First-principles data

silver zinc lead telluride (Ag2ZnPbTe4) (I-42m, tetragonal) (at 3 GPa) was studied in r²SCAN, where its unit-cell parameter a equals 6.244 Å, its unit-cell edge length c equals 12.74 Å, its ρ equals 6.680 g cm⁻³ and its mean NN distance equals 2.665 Å.
magnesium gallium tin nitride (MgGa2SnN4) (Pmm2, orthorhombic) was studied in GGA-PBEsol, where its B0 equals 150 GPa.